Computed values

1. AgPt₆Zr (space group Cmmm), chemically ordered, Cmmm: SevenNet-l3i5 (machine-learned potential) shear modulus (Hill average) 58.87 GPa, Young's modulus (Hill average) 161.8 GPa, highest zone-centre vibration of the computed cell 194.7 cm⁻¹, energy relative to the P4/mmm order -6.064 meV/atom, Poisson's ratio (Hill average) 0.375, longitudinal speed of sound in a polycrystal 4.110 km/s
2. AgPdPtZn (space group I4/mmm): PET-OMAD-S (machine-learned potential) shear modulus (Hill average) 51.63 GPa, Young's modulus (Hill average) 140.0 GPa, elastic constant C11 217.4 GPa, elastic constant C12 120.0 GPa, elastic constant C13 148.9 GPa, elastic constant C33 190.0 GPa
3. As₂PdU (space group P4/nmm): r2SCAN meta-GGA (remark: doubtful) shear modulus (Hill average) 43.97 GPa, Young's modulus (Hill average) 116.1 GPa, elastic constant C11 185.2 GPa, elastic constant C12 129.7 GPa, elastic constant C13 57.26 GPa, elastic constant C33 144.6 GPa
4. Cu₂Ni₂RhTa (space group Imm2): PET-OMat-S (machine-learned potential) shear modulus (Hill average) 86.36 GPa, Young's modulus (Hill average) 228.3 GPa, Poisson's ratio (Hill average) 0.322, longitudinal speed of sound in a polycrystal 5.307 km/s, transverse speed of sound in a polycrystal 2.721 km/s, elastic Debye temperature 390.6 K
5. Ag₂S₄ScTl (space group I4̄): PET-OMat-S (machine-learned potential) shear modulus (Hill average) 9.54 GPa, Young's modulus (Hill average) 26.92 GPa, elastic constant C11 57.59 GPa, elastic constant C12 47.76 GPa, elastic constant C13 47.37 GPa, elastic constant C33 57.71 GPa
6. Al₂Co₃Fe (space group P4/mmm): MACE-MPA-0 (machine-learned potential) shear modulus (Hill average) 112.1 GPa, Young's modulus (Hill average) 280.3 GPa, elastic constant C11 303.2 GPa, elastic constant C12 136.0 GPa, elastic constant C13 133.3 GPa, elastic constant C33 273.8 GPa
7. CoFeZr₂ (space group P4/mmm): EAM (force field) shear modulus (Hill average) 49.44 GPa, Young's modulus (Hill average) 132.6 GPa, elastic constant C11 168.3 GPa, elastic constant C12 123.8 GPa, elastic constant C13 123.8 GPa, elastic constant C33 168.8 GPa
8. AgPdSn₆ (space group P1̄): PET-OMat-S (machine-learned potential) shear modulus (Hill average) 13.71 GPa, Young's modulus (Hill average) 37.97 GPa, Poisson's ratio (Hill average) 0.385, longitudinal speed of sound in a polycrystal 3.111 km/s, transverse speed of sound in a polycrystal 1.347 km/s, elastic Debye temperature 154.0 K
9. TiIn2AlO6 (space group R3): CHGNet 0.3.0 (machine-learned potential) shear modulus (Hill average) 49.82 GPa, Young's modulus (Hill average) 133.6 GPa, elastic constant C11 230.9 GPa, elastic constant C12 130.8 GPa, elastic constant C13 99.26 GPa, elastic constant C33 167.8 GPa
10. Fr₂H₄Ni (space group I4/mmm), fixed Fr₂PtH₄ cell: DFT (PBEsol) shear modulus (Hill average) 4.54 GPa, Young's modulus (Hill average) 11.86 GPa, elastic constant C11 13.38 GPa, elastic constant C12 8.21 GPa, elastic constant C13 6.49 GPa
11. Fe2Pd7 (space group P-62m): PET-OMat-S (machine-learned potential) shear modulus (Hill average) 51.38 GPa, Young's modulus (Hill average) 138.1 GPa, elastic constant C11 242.1 GPa, elastic constant C12 120.2 GPa, elastic constant C13 91.31 GPa, elastic constant C33 240.4 GPa
12. C₄HfSiTa₂ (space group P3m1), fixed Ta₂TiSiC₄ cell: PET-OMat-S (machine-learned potential) shear modulus (Hill average) 53.67 GPa, Young's modulus (Hill average) 148.9 GPa, elastic constant C11 313.0 GPa, elastic constant C12 156.6 GPa, elastic constant C13 192.4 GPa, elastic constant C33 270.6 GPa
13. C₆Mo₂Si₃Ta (space group P3m1): PET-OMat-S (machine-learned potential) shear modulus (Hill average) 76.69 GPa, Young's modulus (Hill average) 203.8 GPa, elastic constant C11 307.3 GPa, elastic constant C12 119.2 GPa, elastic constant C13 137.8 GPa, elastic constant C33 399.7 GPa
14. Mo₃V₄ (space group I4/mmm): PET-OMAD-S (machine-learned potential) shear modulus (Hill average) 45.90 GPa, Young's modulus (Hill average) 128.1 GPa, elastic constant C11 324.2 GPa, elastic constant C12 144.5 GPa, elastic constant C13 145.3 GPa, elastic constant C33 322.5 GPa
15. Ba₂O₄V (space group I4/mmm): PET-OMat-S (machine-learned potential) shear modulus (Hill average) 45.88 GPa, Young's modulus (Hill average) 117.5 GPa, elastic constant C11 159.9 GPa, elastic constant C12 57.50 GPa, elastic constant C13 55.26 GPa, elastic constant C33 147.4 GPa
16. ordered NaBr₀.₅I₀.₅ (space group R3̄m): r2SCAN meta-GGA shear modulus (Hill average) 11.67 GPa, Young's modulus (Hill average) 29.17 GPa, energy relative to the Imma structure -5.88 meV/atom, Poisson's ratio (Hill average) 0.250, longitudinal speed of sound in a polycrystal 3.164 km/s